Calculated properties

r2SCAN meta-GGA predicts that F on O's site next to a vacancy of O in α-Al2O3 (R-3c) (net spin 0 μB at charge +1 and 1 μB at charge 0, in a metastable form at charge +1) (remark: this method missed its lab check) has a (+/0) level relative to the valence band maximum of 5.85 eV and a (+/0) level's depth below the conduction band minimum of 1.30 eV. RPBE gives cubic CuPd (Pm-3m) (tensile loading in the [100] direction, uniaxial stress state) (remark: so low a stress is rough, and there may be a later peak; past the first instability in r2SCAN) a σ_true (tension, ε = 8.4%) of 1.23 GPa, a σ_true (tension, ε = 8.8%) of 1.20 GPa and a σ_true (tension, ε = 10%) of 0.95 GPa. HSE06 on r2SCAN geometries gives an O atom (bonded to 1 In, 1 Ga and 1 Zn; 2.88 Å from the defect) at an O vacancy (charge 0; the missing O was bonded to 1 Ga and 2 Zn; nearest metals Zn at 1.6 Å, Ga at 1.6 Å, Zn at 2.1 Å, Zn at 3.3 Å and Ga at 3.3 Å) in In-Ga-Zn oxide (amorphous, 1:1:2 metal atomic ratio) (remark: such values missed their lab check; a learned potential made the glass; includes a lasting rearrangement of the glass) a ¹⁷O quadrupolar coupling constant C_Q of 4.31 MHz. TASK on r2SCAN+rVV10 geometries gives As-doped 2H-MoTe2 (P63/mmc) with 1% of Te sites substituted (2.6×10²⁰ cm⁻³) (layered bulk, periodic dopants (q = 0), undoped r2SCAN+rVV10 cell, w/o SOC) (remark: not checked against measurements; the sampled k-points may miss some valleys) a VBM position above EF in the charged, jellium-compensated undoped cell with the same hole count of 0.090 eV. r2SCAN meta-GGA gives a defect pair of titanium on the aluminum site and zirconium on the aluminum site in wurtzite aluminum nitride (global-minimum configuration found for each charge state) (remark: not checked against measurements) a relaxation volume of the defect with charge 0 of 13.0 Å3, a biaxial strain coefficient of the formation energy, (001) plane, tensile strain positive, charge state q = 0 of -429 meV/%, a minimum ∂E_form/∂ε over orientations, uniaxial tension along [100] with lateral relaxation, charge state 0 of -155 meV/% and a strain derivative of the defect formation energy for uniaxial stress along [100] (tensile strain positive), charge state 0, maximum over defect orientations of -152 meV/%. DD-PBE0 predicts that interstitial hydrogen in amorphous SnO2 (sample #6, 156 atoms) (remark: a learned potential made the glass; not checked against measurements) has a conduction band minimum minus the (+1/-1) transition level from the lowest formation energy over sites in each charge state (only the hydride included for -1) of -0.87 eV and a thermodynamic (+1/-1) level measured downwards from the conduction band minimum, with the site optimized separately for each charge state of -0.22 eV. DFT-LDA predicts that perovskite SrZrO3 with 2 Sn for Zr in 8 formula units (one quasi-random cell, stress-free, space group P21/m, pseudocubic axes a ≤ b ≤ c, single domain at 0 K and fixed strain) (remark: the same calculation in r2SCAN+rVV10 missed its lab check) has a mean static relative permittivity of 26.6, a static dielectric constant along a of 29.3, a static permittivity in the b direction of 25.4 and a total (ionic + electronic) dielectric constant in the c direction of 25.1. ωB97X-D3(BJ) predicts that gaseous W(OH)3Br2 has a net dipole moment of 2.19 D. r2SCAN+rVV10 predicts that the reaction Hf-O + HCl → Hf-Cl + H-O of one molecule with one Hf-O bond in vitreous Hf2Si2O5N2 (local environment of one bond selected as typical: 2.22 Å long, 4 O and 2 N on the attacked Hf, 1 Si and 2 Hf on the outgoing O, whose other bonds lie at 93° and 135° to it) (remark: this method missed its lab check on reaction energies; a learned potential made the glass; other bonds change too; the search is unsure in glasses with a metal; the molecule splits at another bond first) has a reaction Gibbs energy at 25 °C and 1 bar partial pressure of each gas of 0.36 eV, a reaction Gibbs energy at 400 °C and 1 bar partial pressure of each gas of 0.98 eV and a reaction Gibbs energy at 900 °C and 1 bar partial pressure of each gas of 1.78 eV. HSE06 on r2SCAN geometries gives a Ga atom (bonded to 5 O; 3.24 Å from the defect) at an O vacancy (charge 0; the missing O was bonded to 3 In and 1 Zn; nearest metals In at 1.9 Å, In at 2.2 Å, Zn at 2.5 Å, In at 2.6 Å and Ga at 3.2 Å) in amorphous In-Ga-Zn oxide (In:Ga:Zn = 4:1:1) (remark: such values missed their lab check; a learned potential made the glass) a ⁷¹Ga quadrupole coupling C_Q (eQV_zz/h) of -17.7 MHz. r2SCAN on HSE06 geometries gives a defect pair of fluorine on the oxygen site and yttrium on the hafnium site in ferroelectric orthorhombic hafnia (charge -1, spin 1/2, on the O site with 3 Hf at a mean 2.10 Å, about C1 symmetry, nucleus: O with 3 Hf at 2.05 to 2.17 Å and 1 Y at 2.91 Å, 2.17 Å from the atom with the most spin) (remark: this charge is never the stable one; the electron may be partly the host's own) a ¹⁷O nuclear quadrupole coupling e²Qq/h of 1.62 MHz and an integrated spin magnetization in the atom's Voronoi volume of 0.069 electrons. r2SCAN-D4/SMD//B3LYP-D4 predicts that the oxidation of the Ge-Ge bond in the SiGe cluster model GeH(GeH3)(SiH3)-GeH3 by aqueous H2O2 (extra explicit H2O: 3, etchant: 1 mol/L, mechanism: one-step oxidation) (remark: this method missed its lab check) has a relative Gibbs energy of the TS referenced to separated reactants (2 Ge-O bonds formed, Ge-Ge bond broken, O-O bond broken, 25 °C) of 137.0 kJ mol⁻¹. r2SCAN-D4/SMD//B3LYP-D4 with no outer waters predicts that the aqueous conversion of [Ce(C6H4O2)2(H2O)4]⁻ (distorted dodecahedral, doublet, ligand bound by 4 phenolic O) to [Ce(C6H4O2)2(H2O)2]⁻ (pentagonal pyramidal, doublet, ligand bound by 4 phenolic O) (balanced by liquid water; ligand, in any protonation state: catecholate) (remark: not checked against measurements; Ce's f orbital was held fixed, which can move it by several kJ/mol) has a standard ΔG at 25 °C of 1.4 kJ mol⁻¹. HSE06 ΔSCF on r2SCAN geometries predicts that a Ga atom (with a share of the trapped electrons; neighbours O at 1.88, 1.89 and 1.89 Å; nearest metal In at 2.75 Å; 1.5 Å from the defect) at an O vacancy (charge 0; the missing O was bonded to 2 In and 1 Ga; nearest metals Ga at 1.5 Å, In at 1.6 Å, In at 2.3 Å, In at 3.2 Å and In at 3.5 Å) in In-Ga-Zn oxide (amorphous, 10:1:1 metal atomic ratio) (remark: not checked against measurements; a learned potential made the glass) has a Ga 2p binding energy relative to the average for gallium in the defect-free film of 0.07 eV. r2SCAN meta-GGA predicts that interstitial silver in ZB gallium arsenide (global-minimum configuration found for each charge state) has a relaxation volume (charge state +1, electron reservoir at the VBM) of 18.2 Å3, a ΔV_rel (q = +1, EF = EC) of 36.0 Å3, a dΔE_f/dε for (001) in-plane biaxial strain (positive in tension), q = +1, εF = 0 at the VBM of -95 meV/% and a slope of defect formation energy vs. tensile strain, uniaxial stress along [110], charge +1, Fermi level at the valence band edge of -46 meV/%. rev-vdW-DF2 gives the band of the bend of OH bonded to Si (mixed with the Si-O stretch of OH bonded to Si; motion of the slab's own bonds; one mode per cell) at the reacting site before the step O-SiMe3* + SiH2(NEt2)2 → O-SiH2(NEt2)* + SiMe3(NEt2) (earlier: SiMe3(NMe2) binds at O-H and loses NMe2 as HNMe2) on low-cristobalite SiO2(101) (single-silanol coverage: 4.9 nm⁻²) (1.6 nm² surface cell) (remark: such values missed their lab check in r2SCAN+rVV10) a harmonic frequency of 974 1/cm. r2SCAN+rVV10 predicts that the band of the antisymmetric Si-N stretch of NH bonded to two Si (one mode per cell) at the reacting site after the step N-H* + Hf(NMe2)4 → N-Hf(NMe2)3* + HNMe2 on (0001)-oriented β-Si3N4 with 6.0 NH2 and 6.0 NH surface species per nm² (1.5 nm² surface cell) (remark: not checked against measurements; the product may have lower forms) has an integrated IR absorption intensity per cell, polarised along the surface normal of 0.1 km/mol. G0W0@ωB97X-D3(BJ)//ωB97X-D3(BJ) predicts that gaseous MoMeCl3 (name: trichloro(methyl)molybdenum) (remark: not checked against measurements) has a vertical ionization energy from occupied level 7 (counted from the HOMO, degenerate levels as one) of 12.7 eV, a vertical ionization energy from occupied level 8 (counted from the HOMO, degenerate levels as one) of 13.1 eV, a vertical ionization energy from occupied level 9 (counted from the HOMO, degenerate levels as one) of 13.6 eV, a vertical ionization energy from occupied level 10 (counted from the HOMO, degenerate levels as one) of 13.8 eV, a vertical ionization energy from occupied level 11 (counted from the HOMO, degenerate levels as one) of 14.9 eV and a vertical ionization energy from occupied level 12 (counted from the HOMO, degenerate levels as one) of 22.6 eV. r2SCAN meta-GGA gives W at the coherent Ir(111)/Ru(0001) interface (1 solute per 0.77 nm², 1:1 surface unit cell match, twist angle 0°, Ru strain 0.5% and 0.5%) (remark: not checked against measurements; an idealized interface, with no sites tried inside the Ru; the conductor would break within itself first) a ΔE_seg^s, bulk Ir substitutional site → Ir fracture surface (negative if segregation is favored) of -0.35 eV. RPBE on rescaled r2SCAN geometries gives a free-standing (100) slab, 1.22 nm thick, of cubic AlPt (P213) (10 atomic layers, Al/Pt termination on both surfaces, each cut 0.92 Å above the next Al/Pt layer, ordered O adlayer on the top surface at 4.2 atoms/nm², T = 300 K, transport along the higher-conductance in-plane <100> direction) (remark: not checked against measurements) a ballistic conductance per unit width of 4.00 G₀/nm, a Sharvin conductance per unit cross section GSh/A of 0.251 ×10¹⁵ S/m², an area-normalized ballistic conductance relative to bulk of 1.08, a σ/σ_bulk in the constant relaxation time approximation with τ = τ_bulk of 0.778 and a ballistic conductance ratio G/G_clean (same crystallographic direction) of 0.766. RPBE gives a near-interfacial Ge DB with three back bonds to Si in a stack of SiO2 on strain-relaxed (001) Si0.75Ge0.25 (0.5 Å into the Si0.75Ge0.25 from interface 2, total charge 0, reaction: Ge• + HF → Ge-F + H) (remark: one path at one site in one model; the released atom ends up bonded, not free; not checked against measurements) a forward reaction barrier of 1.18 eV. r2SCAN+rVV10 gives (Al, Mo):HfO2, antipolar orthorhombic Pbca, Al/(all cations) = 6.25%, Mo/(all cations) = 3.12% (0 GPa, Hf29Al2MoO64 quasirandom supercell, single configuration) an effective number of nearest neighbors of Al of 5.4, an average bond distance of Al to its bonded neighbors of 1.964 Å, an effective number of nearest neighbors of Hf of 6.8, an average bond distance of Hf to its bonded neighbors of 2.130 Å, an effective number of nearest neighbors of Mo of 6.2 and an average bond distance of Mo to its bonded neighbors of 1.960 Å. r2SCAN meta-GGA gives Ir-substituting S at the [001] symmetric tilt Σ5 (310) grain boundary in CsCl-type IrAl (Ir substitutional site, 1.3 Å off the boundary plane, 1 solute/0.85 nm²) (remark: not checked against measurements; the solute relaxes over 1 Å off that site) an E_seg relative to a substitutional site in bulk IrAl (negative if bound) of -1.75 eV. r2SCAN+rVV10 predicts that Li/Al co-doped zinc-blende ZnO (4.17% Li and 4.17% Al, as fractions of cation sites) (0 GPa, Zn44Li2Al2O48 quasirandom supercell, single configuration) has a mean qB(Zn) of 1.28 e, a mean qB(Al) of 2.56 e, a mean qB(Li) of 0.89 e and a mean qB(O) of -1.32 e. HSE06 hybrid DFT predicts that Si interstitial defect near the interface between SiO2 and the underlying Si3N4 (1.8 Å into the amorphous SiO2 from interface 1, bonded to 1 N + 2 O + 1 Si at charge +2, bonded to 2 O + 2 Si at charge 0, Fermi level at the VBM of amorphous Si3N4, against Si) (remark: one site in one model; includes a wider rearrangement of the stack; the defect moves or rebonds away from this site; not checked against measurements) has a formation energy, charge state 0 of 2.01 eV. HSE06 ΔSCF on r2SCAN+rVV10 geometries gives an O atom (in C5H7O2; bonded to C, and to Si of the surface; one of 2 alike) of reacted acetylacetone (enol) (split into C5H7O2 (on C and Si) and H (on C)) on bare (11-20) face of 4H-SiC (0.93 nm⁻² coverage) (remark: other products may be lower) a binding energy Eb of the oxygen 1s level with respect to the vacuum level of the surface without adsorbates (calibrated to one measured line) of 536.69 eV. HSE06 ΔSCF on r2SCAN geometries predicts that an O atom (neighbours Zn at 2.01 Å (which has 4 O), Zn at 2.01 Å (4 O), Zn at 2.02 Å (4 O), Zn at 2.06 Å (4 O)) in amorphous Ga-Zn mixed oxide with a molar Ga-to-Zn ratio of 1:5 (sample 4, generated by quenching, no defect introduced) (remark: not checked against measurements; a learned potential made the glass) has an O 1s binding energy relative to the average for oxygen in the defect-free film of 0.12 eV. DD-RSH-CAM gives interstitial silicon in cubic Al3GaP4 (P-43m) (atomically ordered alloy) (remark: a lower state may be missing; a charge may not be stable; this method missed its lab check on levels) a zero-phonon transition energy for hole capture by the q = +1 defect of 1.38 eV, a structural relaxation energy after a defect of charge +1 captures a hole of 0.77 eV, an emission peak energy for radiative hole capture in charge state +1 of 0.60 eV and an emission bandwidth at room temperature for hole capture by a center of charge +1 of 0.48 eV. HSE06+rVV10 on r2SCAN+rVV10 geometries predicts that one Hf atom on free-standing monolayer h-BN with a 21.8° tilt boundary of pentagons and heptagons, with N-N bonds (remark: not checked against measurements; a trap on the path costs more to leave; from below, a trap on the path costs more to leave; the highest hop lies on one face, not in the crossing; assumes that the spin changes freely) has an activation energy for passing through the sheet from above, starting from the landing site of 0.60 eV and an activation energy for passing through the sheet from below, starting from the landing site of 0.66 eV. HSE06 hybrid DFT gives a vacancy of Si next to interstitial Li in diamond cubic Si (Fd-3m) (charge +1, spin 1, about C3v symmetry, nucleus: Si with 4 Si at 2.36 Å, 5.82 Å from the atom with the most spin, mean of 3 alike) (remark: the isotropic part lacks core polarization) a ²⁹Si isotropic hf coupling (Axx + Ayy + Azz)/3 of -4.53 MHz and an anisotropic part b of the silicon-29 hyperfine interaction (where A∥ = a + 2b) of -0.98 MHz. r2SCAN on r2SCAN+rVV10 geometries predicts that a surface Ru atom (bonded to 9 Ru, and to Cl of the adsorbate; 1.2 Å below the adsorbate-free surface's top heavy atom; one of 3 alike) beside the adsorbed product of the step Si2Cl6 → SiCl3* + SiCl3* (SiCl3 = trichlorosilyl) on O-precovered Ru(0001) (0.25 ML, hcp sites, 2×2) (0.99 nm⁻² coverage) (remark: the product may have lower forms) has a Bader effective charge of ruthenium in the ground state of 0.10 e, an atoms-in-molecules (AIM) charge on Ru with the core vacancy present and its charge counted of -0.19 e and a peak-to-peak variation of the initial-state ruthenium 3d5/2 shift among like atoms of 0.17 eV. r2SCAN+rVV10 gives a short-circuited metal-insulator-metal stack (metal: W(110), insulator: wurtzite Al0.67Sc0.33N(0001)) (abrupt-interface single-domain slab with 10 cation planes, minority cations forming ordered zigzag chains, film lattice imposed in plane on bcc W) (remark: the same calculation in HSE06 missed its lab check) an electron Schottky barrier height with polarization pointing away from the interface of 0.97 eV, a Φn (P pointing toward the interface) of 1.49 eV, a hole injection barrier at the electrode from which the polarization points away of 2.37 eV and a hole barrier height for polarization directed toward the interface of 1.84 eV.